Simulation summary

tetragonal ordered Hf0.5Zr0.5O2 (I41/a, No. 88) | LAK | ΔE_mix vs. P42/nmc HfO2 and P42/nmc ZrO2: 0.652 meV/atom